Simulation summary

HSE06-D3(BJ)//r2SCAN+rVV10 run on clean (2×4)-reconstructed (001) surface of GaP with mixed dimers, reaction AsH3(g) → AsH2* + H* (dissociative adsorption; AsH2 goes to the Ga atom and H to the P atom) at the two atoms of one dimer (bare Ga and bare P), cell cross-section 2.36 nm² parallel to the surface (remark: r2SCAN+rVV10 missed its lab check on barriers) finished: E_a from the adsorbed state = 0.85 eV, TS energy vs. separated reactants = 0.19 eV, reverse barrier height E_b,rev = 1.44 eV
r²SCAN run on Cu (copper) [Fm3̄m, cubic], under (111)[112̄] shear, all other stress components relaxed finished: true shear stress at a shear strain of 1.4% = 0.50 GPa, true shear stress at a shear strain of 3.5% = 1.12 GPa, true shear stress at a shear strain of 7% = 1.88 GPa, true shear stress at a shear strain of 10.5% = 2.27 GPa, true shear stress at a shear strain of 12.2% = 2.35 GPa, true shear stress at a shear strain of 14% = 2.34 GPa
LAK run on B₃NiW₃ [Cmcm, orthorhombic], r2SCAN-optimized geometry with lattice parameters a < b < c finished: v_F (Fermi-surface average) = 5.44 ×10⁵ m/s
rev-vdW-DF2 run on CoSi2 [Fm-3m], (331) surface, outer planes as cut: Si/Si/Co/Si at depths of 0.0/0.6/0.9/1.2 Å (remark: not checked against measurements) finished: surface energy (at mid-range chemical potentials) = 2.0 J/m², surface energy (Si-poor limit) = 2.1 J/m², surface energy (Si-rich limit) = 2.0 J/m²
r²SCAN run on amorphous oxide with a metal composition of In:Ga:Zn = 4:2:3, O atom (neighbours Zn at 1.90 Å (which has 4 O), In at 2.12 Å (5 O), In at 2.15 Å (5 O); 2.33 Å from the defect) at interstitial H (charge 0; as H on metal; nearest metals Zn at 1.7 Å, In at 2.4 Å, Zn at 3.0 Å, In at 3.2 Å and Zn at 3.2 Å) (remark: a learned potential made the glass; the structure isn't a minimum in HSE06; this form is never the stable one in HSE06) finished: s-like net spin within the atom's PAW radius = 0.006 electrons, atomic p spin population (PAW sphere) = 0.137 electrons
HSE06 on r2SCAN geometries run on a-GaZnO (Ga:Zn = 1:2), Ga atom (neighbours O at 1.81, 1.83, 1.86 and 1.91 Å; nearest metal Zn at 2.91 Å; 3.21 Å from the defect) at interstitial H (charge 0; as H on metal; nearest metals Zn at 1.7 Å, Zn at 1.9 Å, Zn at 2.9 Å, Zn at 3.0 Å and Ga at 3.1 Å) (remark: a learned potential made the glass; this form is never the stable one in HSE06) finished: s-like net spin within the atom's PAW radius = -0.002 electrons, atomic p spin population (PAW sphere) = -0.002 electrons, d-orbital spin population in the atom's PAW sphere = 0.002 electrons
HSE06 run on 2H-molybdenum disulfide [P6₃/mmc, hexagonal], Ba on the Mo site (BaMo) (remark: a charge may not be stable; the carriers may be the host's own; not converged with the cell's size) finished: E(-/2-) - E_VBM = 1.20 eV, E_CBM - E(-/2-) = 0.25 eV
r2SCAN-D4//ωB97X-D3(BJ) run on gas-phase DI channel e⁻ + InHFCl → 2e⁻ + InHF⁺ + Cl (remark: not checked against measurements) finished: 0 K thermochemical threshold energy = 11.64 eV
RPBE ΔSCF on r2SCAN+rVV10 geometries run on uncovered (110) face of molybdenum, surface Mo atom (bonded to 10 Mo, and to O and Ru of the adsorbate; level with the adsorbate-free surface's top heavy atom; one of 3 alike) beside reacted RuO4 (split into ORu (on Mo) and 3 × O (on Mo)), adsorption density 0.89 nm⁻² (remark: its lab check passed, but had no case like this; other products may be lower) finished: BE(Mo 3d5/2) relative to the Fermi edge with single-line experimental calibration = 227.89 eV, Mo 3d5/2 binding energy shift relative to the substrate peak = -0.01 eV
scalar-relativistic MP2 run on an isolated pair of neutral Ca and Ba atoms, lowest electronic state found, head-on collision, by centre-of-mass energy (remark: not checked against measurements) finished: minimum internuclear distance at a collision energy of 10 eV = 1.925 Å, minimum internuclear distance at a collision energy of 30 eV = 1.550 Å, minimum internuclear distance at a collision energy of 100 eV = 1.178 Å, minimum internuclear distance at a collision energy of 300 eV = 0.881 Å, minimum internuclear distance at a collision energy of 3000 eV = 0.4225 Å
HISS + transition-state theory with a kT/h prefactor run on Al₂O₃/GaN(0001) interface with a nearby oxygen vacancy, 0.8 Å into the amorphous Al2O3 from interface 1, the Ga face, (0001), of GaN against Al2O3, total charge +2, reaction: H in the O vacancy + H on a nearby anion → the vacancy + H2 (remark: one path at one site in one model; not checked against measurements) finished: log10(k_f/s⁻¹) with zero-point energy correction at 125 °C = -8.5, log10(k_f/s⁻¹) with zero-point energy correction at 400 °C = 0.5, log10 of the ZPE-corrected reverse rate constant in s⁻¹ at 125 °C = 5.8, log10 of the ZPE-corrected reverse rate constant in s⁻¹ at 400 °C = 8.9
transition-state theory on optB88-vdW//r2SCAN+rVV10 (no better than guessing on published processes) run on bare W(110) versus methylated amorphous SiO2 (a model of SiOCH), with 2.8 Si-CH3 and 1.4 OH per nm², initial uptake of bis(ethylcyclopentadienyl)ruthenium after the inhibitor (dimethylamino)trimethylsilane (100 Pa; a full layer wherever it stays), precursor at 10 Pa (remark: r2SCAN+rVV10 missed its lab check on sticking probabilities; first steps on ideal surfaces, not a film's selectivity; one patch of a glass that a learned potential made; the slab may have a lower form; this approach missed its lab check on selectivity; uptake on W(110) may be too high) finished: base-10 logarithm of the uptake rate on W(110) relative to SiOCH at 150 °C = 11.7, base-10 logarithm of the uptake rate on W(110) relative to SiOCH at 250 °C = 8.3, base-10 logarithm of the uptake rate on W(110) relative to SiOCH at 350 °C = 6.1
r²SCAN run on Ru [P63/mmc], free-standing 1.07 nm thick (0001) film, 5 atomic layers, with 7.9 Cl atoms/nm² adsorbed in an ordered layer on the top face, 300 K, current along [1-100] (remark: not checked against measurements; the adsorbed atoms are so close that they probably repel and overlap) finished: Sharvin conductance per unit width with E_F shifted by -0.2 eV = 18.3 G₀/nm, Sharvin conductance per unit width with E_F shifted by -0.1 eV = 19.3 G₀/nm, Sharvin conductance per unit width with E_F shifted by +0.1 eV = 20.3 G₀/nm, Sharvin conductance per unit width with E_F shifted by +0.2 eV = 20.8 G₀/nm
r2SCAN+rVV10 run on TMS-capped α-cristobalite SiO₂(101) (2.4 OTMS/nm², 2.4 OH/nm²), etch step (*O)Si(CH3)3 + HF(g) + NH3(g) → *OH + NH3(g) + SiF(CH3)3(g) (HF breaking the last Si-O back bond, with NH3 as the proton's relay), simulation cell with a 1.63 nm² cross-section parallel to the surface finished: Si-F separation at the saddle point (bond formed in the reaction) = 1.72 Å, N-H separation at the saddle point (bond formed in the reaction) = 1.04 Å, O-H separation at the saddle point (bond formed in the reaction) = 2.10 Å, r(F-H) at the TS, bond broken = 1.68 Å, r(N-H) at the TS, bond broken = 1.03 Å, r(Si-O) at the TS, bond broken = 1.96 Å
r2SCAN+rVV10 run on tetragonal (P42/nmc) ZrO2 with Gd on 6.25% of the cation sites, Ti on 3.12% of the cation sites and compensating vacancies on 1.56% of the O sites, stress-free, one quasi-random Zr29Gd2TiO63 cell (remark: not checked against measurements) finished: shortest pseudocubic lattice parameter = 5.105 Å, intermediate pseudocubic lattice parameter = 5.105 Å, long-axis lattice parameter of the pseudocubic cell = 5.178 Å
RPBE//r2SCAN+rVV10 run on Si(111), with one H on each top Si atom, etch step (*Si)3SiH + H2(g) → (*Si)2SiH2 + *SiH (H2 breaking the Si-Si back bond), 1.15 nm² cell (remark: not checked against measurements) finished: adsorption energy E_ads prior to reaction, with negative values for exothermic adsorption = -0.01 eV, reaction energy relative to the separated reactants = 1.10 eV
RPA@PBEsol//r2SCAN+rVV10 run on H2S adsorbed on bare 4H-SiC(11-20), coverage 0.93 per nm², intact (remark: this method missed its lab check; at best metastable, as a reacted form is lower in r2SCAN+rVV10) finished: E_slab+ads − E_slab − E_ads,free = -0.98 eV
r2SCAN+rVV10 run on (010) slab in vacuum with 10 cation layers cleaved from bulk θ-Al₂O₃ (space group C2/m), hkl relative to a 11.8 Å × 2.9 Å × 5.6 Å cell, unpassivated (remark: not checked against measurements) finished: cation Bader charge averaged over cation layer 1 on both sides (layer 1 = outermost) = 2.48 e, cation Bader charge averaged over cation layer 2 on both sides (layer 1 = outermost) = 2.49 e, cation Bader charge averaged over cation layer 3 on both sides (layer 1 = outermost) = 2.50 e, cation Bader charge averaged over cation layer 4 on both sides (layer 1 = outermost) = 2.50 e, cation Bader charge averaged over cation layer 5 on both sides (layer 1 = outermost) = 2.50 e
LAK on r2SCAN geometries run on amorphous-phase InGaZnO₄, In atom (bonded to 6 O; 2.76 Å from the defect) at an O vacancy (charge 0; the missing O was bonded to 3 In and 1 Ga; nearest metals In at 1.5 Å, In at 2.1 Å, Ga at 2.5 Å, In at 2.8 Å and Ga at 3.5 Å) (remark: such values missed their lab check, which had only other elements; a learned potential made the glass) finished: ¹¹⁵In nuclear quadrupole coupling constant (C_Q) = 235 MHz
ωB97X-D3(BJ) run on gaseous MoOCl(OiPr)⁺, doublet, cation of: chloro(isopropoxo)oxomolybdenum finished: ZPE correction = 2.815 eV
ωB97X-D3(BJ) run on gaseous Ta(SiMe3)Cl4, name: tetrachloro(trimethylsilyl)tantalum finished: tantalum–silicon distance = 2.629 Å, minimum Ta–Cl distance between central atom and ligand = 2.279 Å, longest Ta–Cl distance from the central atom to a ligand = 2.300 Å, narrowest Cl–Ta–Cl angle = 93 degrees, largest ∠Cl–Ta–Cl = 164 degrees, minimum Cl-Ta-Si angle = 80 degrees
HSE06 on r2SCAN geometries run on amorphous In-Ga-Zn oxide (In:Ga:Zn = 5:1:6), O atom (bonded to 2 In and 2 Zn; 3.10 Å from the defect) at interstitial H (charge -1; as a hydroxyl; nearest metals Zn at 2.4 Å, Zn at 2.5 Å, In at 2.7 Å, Zn at 2.9 Å and Zn at 3.3 Å) (remark: such values missed their lab check; a learned potential made the glass; it may ionize in a larger cell; metals trap two of the electrons, and in HSE06 such forms are almost never as stable as charge +1; the sign means little, as η is near 1) finished: oxygen-17 quadrupolar coupling C_Q = 1.01 MHz
HSE06 on r2SCAN geometries run on Na atom dissolved interstitially in amorphous La₂O₃, charge state +1, averaged over cells (remark: not checked against measurements; a learned potential made the glass; a lower path may be missing) finished: migration barrier over 10 Å from the lowest-energy site = 2.72 eV
r²SCAN run on a-GaZnO (Ga:Zn = 1:1), Ga atom (neighbours O at 1.83, 1.83, 1.84 and 1.88 Å; nearest metal Zn at 2.95 Å; 4.49 Å from the defect) at an O vacancy (charge +1; the missing O was bonded to 2 Ga and 1 Zn; nearest metals Zn at 1.5 Å, Ga at 1.8 Å, Ga at 3.0 Å, Ga at 3.1 Å and Ga at 3.3 Å) (remark: not checked against measurements; a learned potential made the glass; this method's Ga and In couplings were 30 to 70% too small in two measured radicals; the isotropic part lacks core polarization; this form is never the stable one in HSE06) finished: isotropic hyperfine coupling a_iso of gallium-69 = 57.0 MHz, gallium-69 principal hyperfine value of least magnitude = 52.8 MHz, principal ⁶⁹Ga hyperfine coupling constant of intermediate magnitude = 54.0 MHz, ⁶⁹Ga hyperfine tensor eigenvalue of greatest magnitude = 64.3 MHz
r²SCAN run on wurtzite gallium nitride, N on the Ga site (NGa), charge +1, C3v symmetry, local vibrational mode: the highest of 5, 2-fold degenerate (remark: may lie within the host's longitudinal optical band) finished: kinetic energy distribution (KED) fraction for the N atom in the defect = 0.44, fraction of the mode's kinetic energy on one N atom 1.48 Å from the defect N atom = 0.11, fraction of the mode's kinetic energy on one N atom 1.49 Å from the defect N atom = 0.11, fraction of the mode's kinetic energy on one N atom 1.51 Å from the defect N atom = 0.09, fraction of the mode's kinetic energy on a nearby N atom = 0.06
PBE0-D3(BJ) run on gas-phase reaction BiH2(hmds) → BiH2 + hmds, hmds: bis(trimethylsilyl)amido finished: d(Bi-N) to the leaving ligand in the reactant = 2.150 Å, total bond order to the leaving ligand (Wiberg-Mayer analysis) = 0.83, compliance-based force constant of the bond that breaks = 225 N/m, QTAIM charge of the leaving ligand in the reactant = -0.51 e, bond snapping energy (electronic, unrelaxed fragments) = 262 kJ/mol
HSE06 run on H-decorated O vacancy near the interface of amorphous Al₂O₃ on amorphous In₃GaZn₂O₈, 2.6 angstroms inside the In₃GaZn₂O₈ (amorphous) from interface 1 (remark: one site in one model; the passivant doesn't stay bonded at the defect; its depth differs with its charge) finished: net spin magnetic moment in charge state +3 = 0.00 Bohr magnetons, shortest bond distance from the H atom, to a neighbouring O, charge state +3 = 0.998 Å, intrinsic atomic orbital charge, H atom, q = +3 = 0.38 e
LDA on r2SCAN+rVV10 geometries run on free-standing (110) slab of monoclinic (P21/c) ZrO₂ with 8 cation layers, 39 Å² surface cell, 1 O swapped for NH on each of the top and bottom faces (remark: not checked against measurements; sensitive to the arrangement of H) finished: abs. face-to-face vacuum-level offset = 0.00 eV
PBEsol run on Ir (iridium) [Fm3̄m, cubic], relaxed shear on the (111) plane in the [112̄] direction at a fixed hydrostatic pressure of −2 GPa, stress and strain measured from equilibrium at that pressure (remark: past the first instability in r2SCAN) finished: true shear stress at a shear strain of 12.2% = 19.4 GPa, true shear stress at a shear strain of 14% = 20.1 GPa, true shear stress at a shear strain of 15.2% = 20.3 GPa, true shear stress at a shear strain of 17.5% = 19.8 GPa, true shear stress at a shear strain of 21% = 15.7 GPa
transition-state theory with Eckart tunneling on PBE0-D3(BJ)//ωB97X-D3(BJ) run on protolytic ligand substitution of Al(CH₃)₃(g) with HN(CH₃)₂(g) that produces Al(N(CH₃)₂)(CH₃)₂(g) and releases CH₄(g) (remark: the same calculation in ωB97M-V missed its lab check on rates) finished: log10 k_HPL at 100 °C (k in cm³/molecule/s) = -14.9, log10 k_HPL at 200 °C (k in cm³/molecule/s) = -14.8, log10 k_HPL at 300 °C (k in cm³/molecule/s) = -14.7, log10 k_HPL at 400 °C (k in cm³/molecule/s) = -14.6
detailed balance with unit sticking on optB88-vdW//rev-vdW-DF2 run on Al(CH₃)ClI* on Al-terminated Al₃Ti(110) (remark: the same calculation in rev-vdW-DF2 missed its lab check on binding energies; some starts fell apart, so it may be short-lived) finished: log10 k_des (s⁻¹) at 200 °C = -1.8, log10 k_des (s⁻¹) at 300 °C = 1.5, log10 k_des (s⁻¹) at 400 °C = 3.8
HSE06 on r2SCAN geometries run on amorphous oxide with a metal composition of In:Ga:Zn = 1:3:6, H atom (neighbours Zn at 1.70 Å (which has 4 O), Zn at 1.70 Å (4 O); nearest O at 2.38 and 2.62 Å) at interstitial H (charge 0; as H on metal; nearest metals Zn at 1.7 Å, Zn at 1.7 Å, Zn at 2.6 Å, Zn at 3.3 Å and Ga at 3.4 Å) (remark: a learned potential made the glass; the structure isn't a minimum in HSE06; this form is never the stable one in HSE06) finished: s-like net spin within the atom's PAW radius = 0.099 electrons